DFT results

clean rutile TiO2(110), N atom (in NH2; bonded to 2 H, and to Ti of the surface; accepting an H bond from O) of the adsorbed product of the step NH3 → NH2* + H* (NH3 dissociates at a bond to H), coverage 0.87 per nm² / r²SCAN on r²SCAN+rVV10 geometries (remark: the product may have lower forms) / Bader charge of N (ground state): -1.28 e / Bader charge of N (with the core hole, counting its charge): -1.23 e / adsorbate's gain of Bader electrons with the core hole (which overstates the charge transfer): 0.42
hydroxyl-covered monoclinic ZrO2(001) with a bridging OH density of 7.5 × 10¹⁴ cm⁻², N atom (in C8H26HfN4; bonded to 2 C and Hf; one of 2 alike) of reacted Hf(NMe2)4 (turned into C8H26HfN4 (with H2 from the slab, on O)), coverage 0.93 per nm² / r²SCAN on r²SCAN+rVV10 geometries (remark: other products may be lower) / Bader charge of N (ground state): -1.28 e / Bader charge of N (with the core hole, counting its charge): -1.20 e / adsorbate's gain of Bader electrons with the core hole (which overstates the charge transfer): 0.16 / range of the initial-state N 1s shifts over the like atoms (highest less lowest): 0.15 eV
bare Ge(100), with buckled dimers (p(2×2)), N atom (in C6H18HfN3; bonded to 2 C and Hf, and to Ge of the surface) of the adsorbed product of the step Hf(NMe2)3* → Hf(NMe2)2* + NMe2* (earlier: Hf(NMe2)4 dissociates at its bond to NMe2), coverage 0.78 per nm² / r²SCAN on r²SCAN+rVV10 geometries (remark: the product may have lower forms) / Bader charge of N (ground state): -1.30 e / Bader charge of N (with the core hole, counting its charge): -1.22 e / adsorbate's gain of Bader electrons with the core hole (which overstates the charge transfer): 0.42
amorphous Al2O3 surface with OH at an areal density of 7.2 nm⁻², N atom (bonded to 2 C and Ta; one of 4 alike) of intact adsorbed Ta(NMe2)5, coverage 0.45 per nm² / r²SCAN on r²SCAN+rVV10 geometries (remark: one small patch, and a learned potential made the glass; the surface is metastable, as it has a lower form; partly dissociated, with a bond stretched by over 18%; at best metastable, as a reacted form is lower; a bond of the surface opens) / Bader charge of N (ground state): -1.28 e / Bader charge of N (with the core hole, counting its charge): -1.20 e / adsorbate's gain of Bader electrons with the core hole (which overstates the charge transfer): 0.10 / range of the initial-state N 1s shifts over the like atoms (highest less lowest): 0.41 eV
Ru(0001) slab with an ordered (2×2) overlayer of O adatoms in threefold hcp positions (¼ monolayer), N atom (bonded to 2 C and Mo, and to Ru of the surface; one of 2 alike) of intact adsorbed Mo(NtBu)2(NMe2)2, coverage 0.57 per nm² / r²SCAN on r²SCAN+rVV10 geometries / Bader charge of N (ground state): -1.14 e / Bader charge of N (with the core hole, counting its charge): -1.15 e / adsorbate's gain of Bader electrons with the core hole (which overstates the charge transfer): 0.71
(10-10) surface of β-Si3N4 with NH2 and NH coverages of 4.5 and 4.5 nm⁻², surface N atom (bonded to 2 H and Si, and to Si of the adsorbate; donating an H bond to N; level with the adsorbate-free surface's top heavy atom; one of 2 alike) beside intact adsorbed SiH2Cl2, coverage 0.76 per nm² / r²SCAN on r²SCAN+rVV10 geometries / Bader charge of N (ground state): -1.72 e / Bader charge of N (with the core hole, counting its charge): -1.49 e
dehydrated a-SiO2 (strained, exposed Si sites, 1.4 free OH nm⁻²), N atom (bonded to 2 C and Ta; one of 3 alike) of intact adsorbed Ta(NMe2)5, coverage 0.69 per nm² / r²SCAN on r²SCAN+rVV10 geometries (remark: one small patch, and a learned potential made the glass; the surface is metastable, as it has a lower form; at best metastable, as a reacted form is lower) / Bader charge of N (ground state): -1.25 e / Bader charge of N (with the core hole, counting its charge): -1.19 e / adsorbate's gain of Bader electrons with the core hole (which overstates the charge transfer): 0.11 / range of the initial-state N 1s shifts over the like atoms (highest less lowest): 0.20 eV
2H-AlN, hafnium atom occupying an aluminum lattice site adjacent to a hafnium atom occupying an aluminum lattice site, charge -2 / r²SCAN / Bader charge of N (one atom 1.6 Å from the defect's centre): -2.14 e / Bader charge of Al (one atom 2.4 Å from the defect's centre): 2.30 e / Bader charge of Al (one atom 2.5 Å from the defect's centre): 2.38 e / Bader charge of N (mean over 2 atoms 2.6 Å from the defect's centre): -2.27 e / Bader charge of N (mean over 2 atoms 2.7 Å from the defect's centre): -2.29 e / Bader charge of Al (one atom 3.1 Å from the defect's centre): 2.39 e
HfO2(-111) (monoclinic, hydroxylated, 2.3 terminal OH + 2.3 bridging OH + 2.3 H2O per nm²), N atom (in C8H25N4Sn; bonded to 2 C and Sn; one of 2 alike) of reacted Sn(NMe2)4 (turned into C8H25N4Sn (with H from the slab, on Hf and O)), coverage 0.76 per nm² / r²SCAN on r²SCAN+rVV10 geometries (remark: other products may be lower) / Bader charge of N (ground state): -1.29 e / Bader charge of N (with the core hole, counting its charge): -1.19 e / adsorbate's gain of Bader electrons with the core hole (which overstates the charge transfer): 0.14 / range of the initial-state N 1s shifts over the like atoms (highest less lowest): 0.06 eV
pristine InAs (110) facet, N atom (in H3N2; bonded to 2 H and N, and to In of the surface) of the adsorbed product of the step N2H4 → NHNH2* + H* (N2H4 dissociates at a bond to H), coverage 0.64 per nm² / r²SCAN on r²SCAN+rVV10 geometries (remark: the product may have lower forms) / Bader charge of N (ground state): -0.87 e / Bader charge of N (with the core hole, counting its charge): -1.00 e / adsorbate's gain of Bader electrons with the core hole (which overstates the charge transfer): 0.40
Hf0.5Zr0.5O2 (orthorhombic) between TiN(111) contacts, N atom (bonded to 6 Ti at 2.06 to 2.13 Å; 3.0 Å from the defect's centre; 1.2 Å into the electrode from the electrode's outer plane that the polarization points towards) at O on N's site (1.2 Å into the electrode from the electrode's outer plane that the polarization points towards) in a stack / r²SCAN (remark: one small model of the interface; the stack's own moments are left out) / Bader charge of N (ground state): -1.88 e
wurtzite GaN in P6_3mc, No. 186, gallium interstitial adjacent to an indium atom occupying a gallium lattice site, charge +1 / r²SCAN / Bader charge of N (one atom 4.6 Å from the defect's centre): -1.60 e
bare Mo(110), N atom (in C8H21N2Si; bonded to H, C and Si, and to Mo of the surface; one of 2 alike) of reacted SiH2(NHtBu)2 (split into C8H21N2Si (on Mo) and H (on Mo)), coverage 0.65 per nm² / r²SCAN on r²SCAN+rVV10 geometries (remark: other products may be lower) / Bader charge of N (ground state): -1.50 e / Bader charge of N (with the core hole, counting its charge): -1.38 e / adsorbate's gain of Bader electrons with the core hole (which overstates the charge transfer): 0.66 / range of the initial-state N 1s shifts over the like atoms (highest less lowest): 0.06 eV
Si0.5Ge0.5(100)-(2×1):Cl with one Cl per dimer atom, N atom (in C6H16NSi; bonded to 2 C and Si) of reacted SiH3(NiPr2) (split into C6H16ClNSi (with Cl from the slab, with no bond to the surface) and H (on Ge)), coverage 0.82 per nm² / r²SCAN on r²SCAN+rVV10 geometries (remark: one random arrangement of the alloy; other products may be lower) / Bader charge of N (ground state): -1.56 e / Bader charge of N (with the core hole, counting its charge): -1.34 e / adsorbate's gain of Bader electrons with the core hole (which overstates the charge transfer): 0.12
h-BN, interstitial hydrogen atom adjacent to an oxygen atom occupying a nitrogen lattice site, at the measured lattice, charge 0 / r²SCAN / Bader charge of N (one atom 3.2 Å from the defect's centre): -2.21 e / Bader charge of B (one atom 3.5 Å from the defect's centre): 2.22 e / Bader charge of B (mean over 2 atoms 3.6 Å from the defect's centre): 2.22 e
4H-SiC in P6_3mc, No. 186, nitrogen atom occupying a carbon lattice site adjacent to a nitrogen atom occupying a carbon lattice site, 4H polytype, charge 0, on the C site with 4 Si at 1.89 Å and the C site with 4 Si at 1.88 to 1.90 Å, atom: N with 4 Si at 1.82 to 2.02 Å, part of the defect / r²SCAN / Bader charge of N (ground state): -2.32 e
pristine TiN (100) facet, surface N atom (bonded to 5 Ti, and to Ti of the adsorbate; level with the adsorbate-free surface's top heavy atom) beside intact adsorbed TiF4, coverage 0.86 per nm² / r²SCAN on r²SCAN+rVV10 geometries / Bader charge of N (ground state): -1.76 e / Bader charge of N (with the core hole, counting its charge): -1.49 e
monoclinic Ga2O3, sulfur atom occupying an oxygen lattice site adjacent to a nitrogen atom occupying an oxygen lattice site, charge +1, on the O site with 3 Ga at 1.84 to 1.94 Å, atom: N with 1 S at 1.73 Å and 3 Ga at 1.96 to 2.06 Å, part of the defect / r²SCAN / Bader charge of N (ground state): -1.35 e
one additional N atom incorporated in an amorphous W4N matrix, in one cell, at the most stable site, with nearby atoms W 2.03, W 2.04, W 2.05, W 2.05, W 2.16 Å away / r²SCAN (remark: a learned potential made the glass) / Bader charge of N: -1.55 e / rough partial volume of N: 3.1 Å³ / largest displacement of a host atom (one of W): 0.29 Å
(2×1)-reconstructed Si(100) surface with one Si–OH and one Si–H per dimer, all Si–OH on the same side of the row, N atom (in C12H31MoN4; bonded to H, 2 C and Mo; donating an H bond to O) of reacted Mo(NtBu)2(NMe2)2 (turned into C12H31MoN4 (with H from the slab, on O)), coverage 0.42 per nm² / r²SCAN on r²SCAN+rVV10 geometries (remark: the surface is metastable, as it has a lower form; other products may be lower) / Bader charge of N (ground state): -1.15 e / Bader charge of N (with the core hole, counting its charge): -1.22 e / adsorbate's gain of Bader electrons with the core hole (which overstates the charge transfer): 0.12
HfZrO4 in Pc, N on O's site next to Si on Hf's site, polar orthorhombic phase, Hf and Zr in alternate (001) planes, charge +3, on the O site with 2 Hf at 2.04 to 2.13 Å and 1 Zr at 2.17 Å, atom: N with 2 O at 1.46 to 1.47 Å and 1 Si at 1.81 Å, part of the defect / r²SCAN / Bader charge of N (ground state): -0.39 e
pristine InP (110) facet, N atom (in H3N2; bonded to H and N, and to In of the surface) of the adsorbed product of the step N2H4 → NHNH2* + H* (N2H4 dissociates at a bond to H), coverage 0.68 per nm² / r²SCAN on r²SCAN+rVV10 geometries (remark: the product may have lower forms) / Bader charge of N (ground state): -0.87 e / Bader charge of N (with the core hole, counting its charge): -0.87 e / adsorbate's gain of Bader electrons with the core hole (which overstates the charge transfer): 0.44
Ir(111) (clean surface), N atom (bonded to C and W, and to Ir of the surface) of intact adsorbed W(NtBu)2(NMe2)2, coverage 0.63 per nm² / r²SCAN on r²SCAN+rVV10 geometries / Bader charge of N (ground state): -1.06 e / Bader charge of N (with the core hole, counting its charge): -1.07 e / adsorbate's gain of Bader electrons with the core hole (which overstates the charge transfer): 0.83
one additional N atom incorporated in an amorphous Ta50N32O18 matrix, in one cell, at the most stable site, with nearby atoms Ta 2.06, Ta 2.11, Ta 2.14, Ta 2.20 Å away / r²SCAN (remark: a most stable site has a host atom moved to another place, and a lower one may have been missed; a learned potential made the glass) / Bader charge of N: -1.62 e / rough partial volume of N: 1.2 Å³ / largest displacement of a host atom (one of O): 2.65 Å
bare NiSi(010), in the setting Pnma, whose b is the shortest axis, N atom (bonded to 2 C and Si, and to Si of the surface) of intact adsorbed SiH2(NEt2)2, coverage 0.44 per nm² / r²SCAN on r²SCAN+rVV10 geometries (remark: the thin slab distorts; the surface is metastable, as it has a lower form) / Bader charge of N (ground state): -1.61 e / Bader charge of N (with the core hole, counting its charge): -1.38 e / adsorbate's gain of Bader electrons with the core hole (which overstates the charge transfer): 0.49
TiN(001)/a-Ta2O5/TiN(001) stack with 5.2 extra O atoms per nm², N atom (bonded to 1 C at 1.39 Å, 2 Ti at 1.99 to 2.27 Å and 1 Ta at 2.21 Å; bonded to the added C; 1.4 Å outside the electrode's outer plane) at C on O's site (in the electrode's outer plane) in a stack / r²SCAN (remark: one small model of the interface; includes a wider rearrangement of the stack; atoms move off their sites) / Bader charge of N (ground state): -1.39 e
rhombohedral perovskite AlLaO3, nitrogen atom occupying an oxygen lattice site adjacent to a magnesium atom occupying an aluminum lattice site, charge +2, atom: N with 2 O at 1.46 to 1.51 Å, 1 Al at 1.84 Å and 2 La at 2.42 to 2.66 Å, part of the defect / r²SCAN / Bader charge of N (ground state): -0.45 e
adsorbate-free cubic-phase TaN(100) with structural distortion, surface N atom (bonded to 5 Ta, and to Co of the adsorbate; 0.5 Å below the adsorbate-free surface's top heavy atom) beside intact adsorbed CoCp2, coverage 0.65 per nm² / r²SCAN on r²SCAN+rVV10 geometries (remark: the thin slab distorts; the surface is metastable, as it has a lower form; partly dissociated, with a bond stretched by over 18%) / Bader charge of N (ground state): -1.68 e / Bader charge of N (with the core hole, counting its charge): -1.41 e
amorphous HfO2 between TaN(001) electrodes with 4.8 more O per nm², N atom (bonded to 5 Ta at 2.11 to 2.28 Å; 2.5 Å from the defect's centre; in the electrode's outer plane) at interstitial O (1.9 Å into the amorphous HfO2 from the electrode's outer plane) in a stack / r²SCAN (remark: one small model of the interface; the stack has a lower, rebuilt form; includes a wider rearrangement of the stack) / Bader charge of N (ground state): -1.78 e
bare Cu(111), N atom (bonded to 2 C and As, and to Cu of the surface) of intact adsorbed As(NMe2)3, coverage 1.14 per nm² / r²SCAN on r²SCAN+rVV10 geometries / Bader charge of N (ground state): -1.18 e / Bader charge of N (with the core hole, counting its charge): -1.15 e / adsorbate's gain of Bader electrons with the core hole (which overstates the charge transfer): 0.60